1. TS of the protolysis PtF6(g) + HCl(g) → PtClF5(g) + HF(g), triplet PES, step 1/2: ωB97X-D3(BJ) H-F distance (bond that the reaction forms) 2.16 Å, H-F Mayer bond order (bond that the reaction forms) 0.00